formula; symmetry; system; functional; result
ordered HfSe1.5Te0.5; No. 8; -; r2SCAN+rVV10; computed gap between filled and empty levels 0.190 eV
orthorhombic Cd2SnO4; -; point defect Pt(Cd), sublattice concentration 1/8; PBEsol; computed gap between filled and empty levels 0.104 eV
MgBiO3; No. 146; point defect Pb(Bi) (site 1 of 2), 25% Pb substitution; HSE06; "computed gap between filled and empty levels 0.850 eV; net spin moment of the cell 1 μB; largest spin moment on one atom 0.190 μB"
Ba4GeTeI2; No. 10; point defect Ge(Te)⁰, supercell size: 32 atoms; HSE06; "computed gap between filled and empty levels 0.027 eV; net spin moment of the cell 2 μB; largest spin moment on one atom 0.400 μB"
NaBiTi2O6; No. 99; point defect Sn(Bi), sublattice concentration 1/4; DD-r2SCANH; "computed gap between filled and empty levels 2.115 eV; net spin moment of the cell 1 μB; largest spin moment on one atom 0.217 μB"
LN-type ZnSnO3; -; point defect Sc(Sn), sublattice concentration 1/8; HSE06; computed gap between filled and empty levels 0.000 eV
NaTbS2; No. 166; -; revPBE0; "computed gap between filled and empty levels 3.744 eV; largest spin moment on one atom 5.894 μB"
6H-SiC; P63mc; F substituting for C (site 1 of 3), 1 in 24; HSE06; computed gap between filled and empty levels 0.000 eV